SbSeBr (P21/m) was studied in r²SCAN+D3(BJ), where its calculated direct band gap equals 1.202 eV. Pt2SeS (Fmmm, no. 69) (-0.75% [100] uniaxial strain) was studied in HSE06, where its calculated direct band gap equals 1.462 eV, its total energy per atom referenced to zero strain equals 0.525 meV atom⁻¹ and its σ (uniaxial, tension positive) equals -1.116 GPa. aluminum arsenate (Cmmm, no. 65) was studied in r2SCAN, where its calculated direct band gap equals 2.323 eV. RbZnP (P63/mmc, no. 194) (cell parameters taken from KZnP) was studied in HSE06, where its calculated direct band gap equals 1.919 eV.